NiSO [R3m, rhombohedral], 2D sheet, layer count 1
functional: LDA
cleaving energy: 0.56 J/m²

ordered Sn0.25Ge0.75S0.5Se0.5 [Pm, monoclinic], 2D sheet, layer count 1
functional: rVV10
cleaving energy: 0.50 J/m²

SnGeSe4 [P2/m], sheet, 4 layers
functional: PBE+D3(BJ)
cleaving energy: 0.39 J/m²

beta-gallium(II) sulfide [P63/mmc, hexagonal], 2D sheet, 4 layers thick
functional: LDA
cleaving energy: 0.17 J/m²

ZrPtS2Se2 [Pm, monoclinic], 2D sheet, 2 layers thick
functional: PBE+D3(BJ)
cleaving energy: 0.52 J/m²

InSe (indium monoselenide) [R3m, rhombohedral], 2D sheet, layer count 1
functional: optB88-vdW
cleaving energy: 0.32 J/m²

Nb2O5 (niobium pentoxide) [P21/m, monoclinic], 2D sheet, layer count 1
functional: MACE-MPA-0+D3(BJ) (machine-learned potential)
cleaving energy: 0.49 J/m²

SbPO4 (antimony phosphate) [P21/m, monoclinic], 2D sheet, 2 layers thick
functional: PBE+D3(BJ)
cleaving energy: 0.61 J/m²

ordered In0.5Ga0.5Se0.5Te0.5 [P3m1, trigonal], 2D sheet, layer count 1
functional: MACE-MPA-0+D3(BJ) (machine-learned potential)
cleaving energy: 0.42 J/m²

NbOI2 (niobium oxide diiodide) [C2, monoclinic], 2D sheet, 2 layers thick
functional: PET-OMAD-S+D3(BJ) (machine-learned potential)
cleaving energy: 0.46 J/m²

Bi2Te2Se [R-3m, rhombohedral], 2D sheet, layer count 1
functional: PBE+D4
cleaving energy: 0.42 J/m²

SnBiSbTe4 [R-3m], sheet, 2 layers
functional: r2SCAN+rVV10
cleaving energy: 0.30 J/m²